Simulation summary

Li2AlO2F (P-3m1) / DFT-PBEsol / single-crystal elastic constant C33 216.7 GPa / single-crystal elastic constant C44 60.02 GPa / νH 0.208 / longitudinal acoustic velocity (polycrystalline average) 8.776 km/s / vt (polycrystal) 5.330 km/s / ΘD (elastic) 876.1 K
Ba3Zr2PbO9 (P-3m1) / DFT-PBEsol / single-crystal elastic constant C33 249.6 GPa / single-crystal elastic constant C44 90.73 GPa / νH 0.262 / longitudinal acoustic velocity (polycrystalline average) 6.099 km/s / vt (polycrystal) 3.464 km/s / ΘD (elastic) 465.9 K
V2Cu3Ir3 (P-6m2) / DFT-PBEsol / single-crystal elastic constant C33 467.7 GPa / single-crystal elastic constant C44 91.17 GPa / νH 0.304 / longitudinal acoustic velocity (polycrystalline average) 5.510 km/s / vt (polycrystal) 2.922 km/s / ΘD (elastic) 415.3 K
Zr5C (R-3m) / DFT-PBEsol / single-crystal elastic constant C33 182.0 GPa / single-crystal elastic constant C44 26.64 GPa / νH 0.320 / longitudinal acoustic velocity (polycrystalline average) 5.032 km/s / vt (polycrystal) 2.587 km/s / ΘD (elastic) 319.5 K
ZrMo5 (P4/mmm) / DFT-PBEsol / single-crystal elastic constant C33 372.9 GPa / single-crystal elastic constant C44 82.20 GPa / νH 0.312 / longitudinal acoustic velocity (polycrystalline average) 6.096 km/s / vt (polycrystal) 3.186 km/s / ΘD (elastic) 419.6 K
SiSbH (R3m) / rev-vdW-DF2 / single-crystal elastic constant C33 9.78 GPa / single-crystal elastic constant C44 8.74 GPa / νH 0.197
MnSF (P3m1) / rVV10 (remark: not the ground state) / single-crystal elastic constant C33 34.52 GPa / single-crystal elastic constant C44 5.72 GPa / highest spin moment of any atom 3.712 μB / G_VRH 7.15 GPa / Hill-averaged Young's modulus 20.20 GPa / νH 0.413
BaCu2P2 (P4/nmm) / DFT-PBEsol / single-crystal elastic constant C33 128.9 GPa / single-crystal elastic constant C44 76.80 GPa / νH 0.258 / longitudinal acoustic velocity (polycrystalline average) 5.034 km/s / vt (polycrystal) 2.877 km/s / ΘD (elastic) 367.0 K
Hf3Te5Se (R3) / r2SCAN+rVV10 / single-crystal elastic constant C33 33.57 GPa / single-crystal elastic constant C44 12.28 GPa / νH 0.201
Mg6HgO7 (I4/mmm) / DFT-PBEsol / single-crystal elastic constant C33 190.2 GPa / single-crystal elastic constant C44 74.46 GPa / νH 0.275 / longitudinal acoustic velocity (polycrystalline average) 6.831 km/s / vt (polycrystal) 3.804 km/s / ΘD (elastic) 577.7 K
Zr3NiPdCuAl3 (P-6) / DFT-PBEsol / single-crystal elastic constant C33 173.9 GPa / single-crystal elastic constant C44 91.93 GPa / νH 0.316 / longitudinal acoustic velocity (polycrystalline average) 5.809 km/s / vt (polycrystal) 3.012 km/s / ΘD (elastic) 395.3 K
Na2CaPbBr6 (R3) / LC-ωPBE+SOC / single-crystal elastic constant C33 29.75 GPa / single-crystal elastic constant C44 10.80 GPa / νH 0.329 / longitudinal acoustic velocity (polycrystalline average) 2.847 km/s / vt (polycrystal) 1.437 km/s / ΘD (elastic) 150.7 K
NaLi3Te2 (P-4m2) / PBEsol+D3 / single-crystal elastic constant C33 45.07 GPa / single-crystal elastic constant C44 12.87 GPa / νH 0.269 / longitudinal acoustic velocity (polycrystalline average) 3.613 km/s / vt (polycrystal) 2.032 km/s / ΘD (elastic) 233.3 K
Gd6TeO12 (R-3) / HSEsol / single-crystal elastic constant C33 266.0 GPa / single-crystal elastic constant C44 76.91 GPa / highest spin moment of any atom 6.909 μB / νH 0.296 / longitudinal acoustic velocity (polycrystalline average) 5.654 km/s / vt (polycrystal) 3.041 km/s
Cs2GeCl5Br (I4mm) / vdW-DF2 / single-crystal elastic constant C33 19.13 GPa / single-crystal elastic constant C44 9.31 GPa / νH 0.298 / longitudinal acoustic velocity (polycrystalline average) 2.648 km/s / vt (polycrystal) 1.421 km/s / ΘD (elastic) 147.9 K
Hf3SSeTe4 (P3m1) / rVV10 / single-crystal elastic constant C33 41.11 GPa / single-crystal elastic constant C44 11.28 GPa / νH 0.239
YRh2NiB (P4/mmm) / DFT-PBEsol / single-crystal elastic constant C33 325.6 GPa / single-crystal elastic constant C44 64.90 GPa / directionally averaged bare plasma frequency 1.978 eV / intraband plasma energy for polarisation parallel to the basal plane 2.176 eV / ħω_p,c 1.505 eV / direction-averaged resistivity scaling figure of merit (ρ0λ) 81.17 10⁻¹⁶ Ω m²
MgScZnPt (P4mm) / DFT-PBEsol / single-crystal elastic constant C33 101.8 GPa / single-crystal elastic constant C44 62.36 GPa / directionally averaged bare plasma frequency 5.567 eV / intraband plasma energy for polarisation parallel to the basal plane 5.560 eV / ħω_p,c 5.582 eV / direction-averaged resistivity scaling figure of merit (ρ0λ) 10.53 10⁻¹⁶ Ω m²
CaPtSiGe2 (I4mm) / DFT-PBEsol / single-crystal elastic constant C33 147.9 GPa / single-crystal elastic constant C44 38.70 GPa / directionally averaged bare plasma frequency 4.981 eV / intraband plasma energy for polarisation parallel to the basal plane 5.205 eV / ħω_p,c 4.500 eV / direction-averaged resistivity scaling figure of merit (ρ0λ) 16.12 10⁻¹⁶ Ω m²
LaRuRhP2 (I-4m2) / DFT-PBEsol / single-crystal elastic constant C33 121.6 GPa / single-crystal elastic constant C44 39.16 GPa / directionally averaged bare plasma frequency 3.728 eV / intraband plasma energy for polarisation parallel to the basal plane 3.569 eV / ħω_p,c 4.027 eV / direction-averaged resistivity scaling figure of merit (ρ0λ) 18.66 10⁻¹⁶ Ω m²
YZn5Sb (P4/mmm) / DFT-PBEsol / single-crystal elastic constant C33 128.9 GPa / single-crystal elastic constant C44 29.89 GPa / νH 0.296 / longitudinal acoustic velocity (polycrystalline average) 4.080 km/s / vt (polycrystal) 2.197 km/s / ΘD (elastic) 271.1 K
La3Mg2Ga (P-3m1) / DFT-r2SCAN / single-crystal elastic constant C33 89.89 GPa / single-crystal elastic constant C44 19.96 GPa / νH 0.254 / longitudinal acoustic velocity (polycrystalline average) 3.759 km/s / vt (polycrystal) 2.159 km/s / ΘD (elastic) 231.0 K
VTaC2 (P4mm) / DFT-PBEsol / single-crystal elastic constant C33 635.7 GPa / single-crystal elastic constant C44 178.0 GPa / νH 0.226 / longitudinal acoustic velocity (polycrystalline average) 7.580 km/s / vt (polycrystal) 4.509 km/s / ΘD (elastic) 689.7 K
RbK3Na2P2 (P3m1) / LC-ωPBE / single-crystal elastic constant C33 30.35 GPa / single-crystal elastic constant C44 11.53 GPa / νH 0.241 / longitudinal acoustic velocity (polycrystalline average) 4.216 km/s / vt (polycrystal) 2.464 km/s / ΘD (elastic) 260.4 K
ordered AlP0.8Sb0.2 (R3m) / DFT-PBEsol / single-crystal elastic constant C33 151.6 GPa / single-crystal elastic constant C44 34.37 GPa / νH 0.287 / hardness (Vickers, empirical estimate) 5.750 GPa / longitudinal acoustic velocity (polycrystalline average) 6.655 km/s / vt (polycrystal) 3.640 km/s
TiRh4Al3 (P4/mmm) / DFT-PBEsol / single-crystal elastic constant C33 274.2 GPa / single-crystal elastic constant C44 109.7 GPa / νH 0.355 / longitudinal acoustic velocity (polycrystalline average) 6.050 km/s / vt (polycrystal) 2.864 km/s / ΘD (elastic) 403.1 K
LaZnSn2 (P4/nmm) / HISS / single-crystal elastic constant C33 77.50 GPa / single-crystal elastic constant C44 41.37 GPa / νH 0.240 / longitudinal acoustic velocity (polycrystalline average) 3.985 km/s / vt (polycrystal) 2.332 km/s / ΘD (elastic) 260.7 K
Ti2PtCuIn2 (P-6m2) / DFT-PBEsol / single-crystal elastic constant C33 217.7 GPa / single-crystal elastic constant C44 40.72 GPa / directionally averaged bare plasma frequency 4.178 eV / intraband plasma energy for polarisation parallel to the basal plane 2.608 eV / ħω_p,c 6.226 eV / direction-averaged resistivity scaling figure of merit (ρ0λ) 10.65 10⁻¹⁶ Ω m²
YZnP (P-6m2) / HISS / single-crystal elastic constant C33 127.1 GPa / single-crystal elastic constant C44 78.77 GPa / νH 0.249 / longitudinal acoustic velocity (polycrystalline average) 5.554 km/s / vt (polycrystal) 3.212 km/s / ΘD (elastic) 403.0 K
MnAlSi (I4mm) / DFT-r2SCAN / single-crystal elastic constant C33 309.4 GPa / single-crystal elastic constant C44 209.3 GPa / νH 0.179 / longitudinal acoustic velocity (polycrystalline average) 8.756 km/s / vt (polycrystal) 5.474 km/s / ΘD (elastic) 786.9 K
NaVNiAs2 (I-4m2) / DFT-PBEsol / single-crystal elastic constant C33 35.69 GPa / single-crystal elastic constant C44 17.55 GPa / νH 0.320 / longitudinal acoustic velocity (polycrystalline average) 3.572 km/s / vt (polycrystal) 1.839 km/s / ΘD (elastic) 235.6 K
Y3ScIr4 (P4/mmm) / DFT-PBEsol / single-crystal elastic constant C33 236.6 GPa / single-crystal elastic constant C44 64.81 GPa / νH 0.322 / longitudinal acoustic velocity (polycrystalline average) 4.405 km/s / vt (polycrystal) 2.257 km/s / ΘD (elastic) 284.4 K